## rhombohedral elemental bismuth (R-3m, No. 166), uniaxial strain ∥ [11-20]: +1.5%, transverse dimensions constant
DFT-r2SCAN results
mean nearest-neighbour (NN) spacing: 3.082 Å
distance from bismuth to the closest atom in its first coordination shell: 3.082 Å
maximum distance from Bi to its first-shell neighbors: 3.665 Å

## Ru5Mn (Amm2, No. 38), fixed MnFe5 cell
DFT-PBEsol results
mean nearest-neighbour (NN) spacing: 2.376 Å
average Ru-site bond length (12 nearest neighbors): 2.414 Å